Calculated properties

Calculations on interstitial nickel (Ni(i)) in 4H-SiC (4H, q = +1, S = 1/2, approx. Cs point group) with PBEsol on HSE06 geometries yield a net spin on all the C atoms of 0.61 electrons, a net spin on all the Ni atoms of 0.29 electrons and a net spin on all the Si atoms of 0.09 electrons.